Simulation summary

r²SCAN+rVV10 with independent particles and r²SCAN+rVV10's gap run on Ge₂As₂Te₅ (space group P-3m1, #164) finished: electronic permittivity by independent particles = 73.14, spread of the onset of absorption between polarisations = 0.04 eV